DFT results

B2GP-PLYP-D3(BJ)//ωB97X-D3(BJ) predicts that the gas-phase dissociative ionization e⁻ + TiCl3(NEt2) → TiCl2(NEt2)⁺ (rearranged) + Cl + 2 e⁻ (remark: not checked against measurements) has a thermochemical reaction threshold ΔE(0 K) of 11.39 eV.
ωB97M-V//ωB97X-D3(BJ) predicts that the gas-phase ion-pair formation e⁻ + AlH(NHMe) → AlH⁻ + NHMe⁺ (rearranged) + e⁻ (remark: not checked against measurements) has a thermochemical reaction threshold ΔE(0 K) of 8.48 eV.